Task: estimate the r²SCAN + spin-orbit coupling result for electrons in Mg3V2O8 (space group Cmce) (remark: The electrons are so heavy that they may hop rather than move in bands, which the calculation assumes).
Answer: Seebeck coefficient (1e+18 cm⁻³ doping, 300 K) -749 μV K⁻¹, Seebeck coefficient (1e+19 cm⁻³ doping, 300 K) -550 μV K⁻¹, Seebeck coefficient (1e+20 cm⁻³ doping, 300 K) -353 μV K⁻¹ and Seebeck coefficient (1e+21 cm⁻³ doping, 300 K) -164 μV K⁻¹